Computed values

Within r²SCAN, a substitutional platinum impurity at the gallium site (PtGa) in ZB gallium monoarsenide (lowest formation energy configuration for each q) (remark: the spin is unsure) is found to have a relaxation volume in charge state 0 of 0.2 Å3, a strain derivative of the formation energy in charge state 0 under tensile biaxial strain in the (001) plane of -1 meV/% and a ∂E_form/∂ε for [110] uniaxial loading with free lateral relaxation, tensile strain positive, charge 0 of 0 meV/%.
Within DD-r²SCAN, the oxygen–titanium complex (OC–TiSi) in 4H-carborundum [P6_3mc] (lowest formation energy configuration for each q) (remark: not checked against measurements) is found to have a defect relaxation volume in charge state +2 at EF = E_VBM of 2.5 Å3, a relaxation volume at charge +2, Fermi level at the bottom of the conduction band of 3.5 Å3, a slope of defect formation energy vs. (001) biaxial tensile strain, charge state +2, Fermi level at VBM of -196 meV/%, a minimum ∂E_form/∂ε over orientations, uniaxial tension along [100] with lateral relaxation, charge state +2, Fermi level at Ev of -100 meV/% and a strain coefficient of the formation energy (tension positive) for uniaxial loading along [100] with free lateral relaxation, most positive over orientations, charge +2, Fermi level at EV of -34 meV/%.
Within DD-r²SCAN, a substitutional antimony impurity at the yttrium site (SbY) in C-type yttrium sesquioxide (lowest formation energy configuration for each q) (remark: not checked against measurements) is found to have a defect relaxation volume in charge state -2 at EF = E_VBM of 14.2 Å3, a relaxation volume at charge -2, Fermi level at the bottom of the conduction band of 4.9 Å3, a lower bound over defect orientations of the formation energy change per unit tensile biaxial strain in the (001) plane, charge -2, Fermi level at VBM of -158 meV/%, a biaxial strain coefficient of the defect formation energy ((001) plane, tensile positive), highest value over all orientations, charge state -2, Fermi energy at the valence-band edge of -118 meV/%, a minimum ∂E_form/∂ε over orientations, uniaxial tension along [110] with lateral relaxation, charge state -2, Fermi level at Ev of -72 meV/% and a strain coefficient of the formation energy (tension positive) for uniaxial loading along [110] with free lateral relaxation, most positive over orientations, charge -2, Fermi level at EV of -21 meV/%.
Within DD-r²SCAN, Mg on Al's site next to Mg on Al's site in wurtzite AlN [P63mc] (in its lowest form at each charge) (remark: not checked against measurements) is found to have a defect relaxation volume in charge state -1 at EF = E_VBM of 9.9 Å3, a relaxation volume at charge -1, Fermi level at the bottom of the conduction band of 2.9 Å3, a slope of defect formation energy vs. (001) biaxial tensile strain, charge state -1, Fermi level at VBM of -390 meV/%, a minimum ∂E_form/∂ε over orientations, uniaxial tension along [100] with lateral relaxation, charge state -1, Fermi level at Ev of -143 meV/% and a strain coefficient of the formation energy (tension positive) for uniaxial loading along [100] with free lateral relaxation, most positive over orientations, charge -1, Fermi level at EV of -137 meV/%.
Within r²SCAN, interstitial Cr in CaF2 [Fm-3m] (in the lowest form on its migration path) (remark: an unsure charge correction; not checked against measurements) is found to have a defect relaxation volume in charge state +3 at EF = E_VBM of 33.4 Å3 and a relaxation volume at charge +3, Fermi level at the bottom of the conduction band of 65.6 Å3.
A carbon interstitial defect (C(i)) in iridium(IV) oxide [P4_2/mnm] (lowest-energy site, kick-out configuration with C on the O site, C coordinated by 1 O, host O displaced from lattice sites) was studied in r²SCAN (remark: rough, from a coarse k-mesh), where its defect relaxation volume equals 7.5 Å3.
Within HSE, a silver interstitial defect (Ag(i)) in boron nitride [F-43m] (in the lowest-lying minimum on its diffusion path) (remark: not checked against measurements) is found to have a defect relaxation volume in charge state +1 at EF = E_VBM of 21.7 Å3 and a relaxation volume at charge +1, Fermi level at the bottom of the conduction band of 22.3 Å3.
Be on Ga's site next to Sn on Ga's site in β-Ga2O3 [C2/m] (in its lowest form at each charge) was studied in r²SCAN (remark: not checked against measurements), where its defect relaxation volume in charge state +1 at EF = E_VBM equals -0.8 Å3 and its relaxation volume at charge +1, Fermi level at the bottom of the conduction band equals 6.4 Å3.
The cadmium–vacancy complex (CdGa–VP) in zinc-blende gallium monophosphide [F-43m] (lowest formation energy configuration for each q) was studied in DD-r²SCAN (remark: not checked against measurements), where its defect relaxation volume in charge state -1 at EF = E_VBM equals -12.1 Å3, its relaxation volume at charge -1, Fermi level at the bottom of the conduction band equals -9.3 Å3, its lower bound over defect orientations of the formation energy change per unit tensile biaxial strain in the (001) plane, charge -1, Fermi level at VBM equals 56 meV/%, its biaxial strain coefficient of the defect formation energy ((001) plane, tensile positive), highest value over all orientations, charge state -1, Fermi energy at the valence-band edge equals 124 meV/%, its minimum ∂E_form/∂ε over orientations, uniaxial tension along [110] with lateral relaxation, charge state -1, Fermi level at Ev equals -16 meV/% and its strain coefficient of the formation energy (tension positive) for uniaxial loading along [110] with free lateral relaxation, most positive over orientations, charge -1, Fermi level at EV equals 71 meV/%.
Within r²SCAN, Be on Al's site next to O on As's site in zinc-blende AlAs [F-43m] (in its lowest form at each charge) (remark: not checked against measurements) is found to have a relaxation volume in charge state 0 of -29.6 Å3, a strain derivative of the formation energy in charge state 0 under tensile biaxial strain in the (001) plane of 147 meV/%, a lowest slope of formation energy vs. tensile strain among defect orientations, uniaxial stress along [110], charge 0 of 24 meV/% and a dE_f/dε for uniaxial stress ∥ [110] (ε > 0 in tension, q = 0, max. over orientations) of 121 meV/%.
Within r²SCAN, the fluorine–titanium complex (FO–TiMg) in magnesium monoxide [Fm-3m] (lowest formation energy configuration for each q) (remark: not checked against measurements) is found to have a relaxation volume in charge state 0 of 8.4 Å3.
Within HSE, the boron–nitrogen complex (BSi–NO) in disilicon dinitride oxide [Cmc2_1] (lowest formation energy configuration for each q) (remark: not checked against measurements) is found to have a defect relaxation volume in charge state +1 at EF = E_VBM of -2.1 Å3 and a relaxation volume at charge +1, Fermi level at the bottom of the conduction band of 7.2 Å3.
The tin–copper complex (Sn(Si)–Cu(i)) in α-quartz silicon(IV) oxide [P3_221] (lowest formation energy configuration for each q) was studied in r²SCAN (remark: not checked against measurements), where its defect relaxation volume in charge state +2 at EF = E_VBM equals 13.2 Å3 and its relaxation volume at charge +2, Fermi level at the bottom of the conduction band equals 43.0 Å3.
An antimony interstitial defect (Sb(i)) in zircon-type hafnium(IV) silicate (in the lowest-lying minimum on its diffusion path) was studied in GGA-PBEsol (remark: a rival form or path lies close; not checked against measurements), where its defect relaxation volume in charge state +3 at EF = E_VBM equals 24.0 Å3 and its relaxation volume at charge +3, Fermi level at the bottom of the conduction band equals 35.0 Å3.
N on O's site next to Ta on Sn's site in rutile SnO2 [P42/mnm] (in its lowest form at each charge) was studied in r²SCAN (remark: the pair may not be bound; not checked against measurements), where its defect relaxation volume in charge state +1 at EF = E_VBM equals 0.9 Å3 and its relaxation volume at charge +1, Fermi level at the bottom of the conduction band equals 9.5 Å3.
Within r²SCAN, interstitial boron (B(i)) diffusion in Ni2Al3 [P-3m1] (ground state B on an Ni site with that Ni atom ejected, highest saddle for diffusion in the (001) plane, B coordinated by 3 Ni and 3 Al, host Al relaxed off lattice sites) (remark: rough, from a coarse k-mesh) is found to have a defect relaxation volume of 5.6 Å3.